When SrPdP [P63/mmc] is calculated with phonons alone in PBEsol, at 300 K, the mean free path of electrons at 300 K is 5.8 nm.
When In5Sn3Ta4S8 [P3m1] is calculated with r2SCAN+rVV10, the plasmonic quality −ε1/ε2 at 633 nm is 0.62, the reflectance at 633 nm is 65 %, the transmittance of daylight through a film 10 nm thick is 40 %, the contrast of the reflectance between polarisations at 633 nm is 32 points and the ratio of the second-greatest to the greatest of the three principal plasma energies is 1.
We ran r2SCAN+rVV10 on Lu2H3Br2 [R-3m] and found that its density is 7.75 g/cm³, its energy above competing phases is 191 meV/atom, its cohesive energy is 3.83 eV/atom and its states at Fermi level is 0.36 per eV per atom.
When Cu2BeI4 [I-42m] is calculated with r2SCAN+rVV10, the density is 5.31 g/cm³, the energy above competing phases is 15 meV/atom and the cohesive energy is 2.94 eV/atom.
We ran linear response in PBEsol on La3AlCl3 [Pm-3m] and found that its electron-phonon coupling λ is 0.14.
We ran DFT (r2SCAN) on Al15AsO24 [R3] and found that its volume is 8.7 Å³ per atom.
We ran r2SCAN+rVV10 on GeICl [P3m1] and found that its magnetic moment is 0.00 μB per atom.
We ran HSE06 with spin-orbit coupling on NaPt2Se3 [P63mc] and found that its Rashba coefficient of the conduction edge in HSE06 is 0.08 eV Å, its share of the conduction edge's spins on one axis in HSE06 is 100 %, its overall share of the conduction edge's spins on one axis in HSE06 is 50 %, its valley splitting of the valence edge in HSE06 is 0.000 meV and its excess of the least direct gap over the band gap with spin-orbit coupling in HSE06 is 0.04 eV.
When Mg2PdGa [Fm-3m] is calculated with DFT-PBEsol, the volume is 16.7 Å³ per atom.
When LiPd2Ag2 [R-3m] is calculated with DFT (r2SCAN), the formation energy is -0.18 eV per atom.
When KGaH3 [P-1] is calculated with r2SCAN+rVV10, the formation energy is -0.25 eV per atom.
When Ca4NCl5 [C2/m] is calculated with DFT (r2SCAN), the computed band gap is 3.10 eV.
We ran r2SCAN+rVV10 on LiBI4 [I-4] and found that its volume is 34.8 Å³ per atom.
We ran anisotropic Eliashberg theory in PBEsol on rock-salt ScBi [Fm-3m] and found that its superconducting temperature by anisotropic Eliashberg theory is 0.0 K.
We ran DFT (r2SCAN) on K2NiF4-type Ba2SnO4 (remark: without LO-TO splitting) and found that its highest zone-center phonon is 604 cm⁻¹.
When AgNO3 [C2/c] is calculated with r2SCAN+rVV10, the density is 4.74 g/cm³ and the cohesive energy is 3.62 eV/atom. In experiments on AgNO3 (Pbca), the density is 4.352 g/cm³ (given as specific gravity).
When Ni2PtSi [I4/mcm] is calculated with DFT-PBE, the formation energy is -0.50 eV per atom.
When Cs3SbSe4 [Cmc21] is calculated with r2SCAN+rVV10, the formation energy is -1.05 eV per atom.
When TeO2 [Pnma] is calculated with r2SCAN+rVV10, the static dielectric constant is 76.6. Experimentally, TeO2 (paratellurite, P41212) has a static permittivity of 23.44 (single crystal, 300 K).
When GeP2 [Pmc21] is calculated with hybrid DFT (HSE06), the computed band gap is 1.86 eV.
We ran DFT (r2SCAN) on Ti4CuP [P4/mcc] and found that its volume is 14.9 Å³ per atom.
We ran vdW-DF3-opt2 on NbTe2 [C2/m] and found that its magnetic moment is 0.00 μB per atom.
When MgGeN2 [Pmc21] is calculated with DFT (r2SCAN), the volume is 11.7 Å³ per atom.
We ran DFT (r2SCAN) on CaIr2B2 [Fddd] and found that its formation energy is -0.78 eV per atom.
We ran DFT (r2SCAN) on Li4CaN2 [I41/amd] and found that its density is 1.78 g/cm³, its energy above competing phases is 0 meV/atom and its cohesive energy is 3.15 eV/atom.
We ran hybrid DFT (HSE06) on CsZnIn2Sb3 [P42/mmc] and found that its computed band gap is 0.38 eV.
When CsPb3Sn2 [P-3m1] is calculated with a learned potential, on a structure that the potential relaxed and DFT didn't, the volume by a learned potential, on a structure that it relaxed and DFT didn't is 34.28 Å³ per atom, the formation energy by a learned potential, on a structure that it relaxed and DFT didn't is -0.096 eV per atom and the energy above rivals by a learned potential, on a structure that it relaxed and DFT didn't is 57 meV per atom.
When NdAuAs2 [Pnma] is calculated with r2SCAN+rVV10, the volume is 21.5 Å³ per atom.
We ran DFT-PBEsol on Sc2InN [P63/mmc] and found that its volume is 16.7 Å³ per atom.
We ran DFT (r2SCAN) on CsGaO2 [Cm] and found that its electronic permittivity is 2.81, its lowest optical vibration at Γ is 12 cm⁻¹ and its highest vibration at Γ, with the longitudinal shift is 847 cm⁻¹.
We ran DFT (r2SCAN) on FeRhIr4 [Cmmm] and found that its root-mean-square Fermi velocity is 3.60 10⁵ m/s.
We ran PBEsol, for the best-conducting or the mean polarisation on Mg3Pd3SnSb2 [P3m1] (wavelength: 633, thickness: 10) and found that its energy of the lowest plasmon for the best-conducting or the mean polarisation is 2.17 eV.